DFT results

At the PBE level, RbCa₄AsO₃ in P-6m2, No. 187 (+0.8% uniaxial strain along [0001]) (remark: without LO-TO splitting) shows a top optical phonon of 482 cm-1.
According to PBE, dhcp Co in P63/mmc (remark: without LO-TO splitting) has a top optical phonon of 235 cm-1.
According to PET-OMAD-S (machine-learned potential), PtCu3Sn4 in P2/m (remark: without LO-TO splitting) has a top optical phonon of 250 cm-1.
At the SevenNet-l3i5 (machine-learned potential) level, ordered Sn₀.₅Ge₀.₅O₂ in Cmmm, No. 65 (+1% biaxial strain in the (001) plane) (remark: without LO-TO splitting) shows a top optical phonon of 735 cm-1.
At the MACE-MPA-0 (machine-learned potential) level, PbHfO3 in Pm-3m (on the lattice of PbRuO3) (remark: without LO-TO splitting) shows a top optical phonon of 705 cm-1.
At the PBEsol level, ordered Mg₀.₅Zn₀.₅O in P4/mmm, No. 123 (-3% uniaxial strain along [110]) (remark: without LO-TO splitting) shows a top optical phonon of 492 cm-1.
According to PET-OMat-S (machine-learned potential), TiW in Cmmm, No. 65 (+2% biaxial strain in the (001) plane, other dimensions held) (remark: without LO-TO splitting) has a top optical phonon of 203 cm-1.
According to EAM (force field), Cu3Au-type NiPt₃ (remark: not the ground state; without LO-TO splitting) has a top optical phonon of 200 cm-1.